Calculated properties

## ilmenite-type NiMnO3, start: r²SCAN
spin-polarised G₀W₀@r2SCAN results
E(lowest empty d) − E_CBM (G0W0, r2SCAN starting point): 0.00 eV

## CoRh2O4 (cobalt rhodium oxide) (space group Fd-3m, No. 227), start: r²SCAN
spin-polarised G₀W₀@r2SCAN results
E(lowest empty d) − E_CBM (G0W0, r2SCAN starting point): 0.00 eV

## orthorhombic calcium manganese oxide, start: r²SCAN
spin-polarised G₀W₀@r2SCAN results
E(lowest empty d) − E_CBM (G0W0, r2SCAN starting point): 0.00 eV

## BiNiO3 (bismuth nickel oxide) (space group R3, No. 146), start: r²SCAN
spin-polarised G₀W₀@r2SCAN results
E(lowest empty d) − E_CBM (G0W0, r2SCAN starting point): 1.59 eV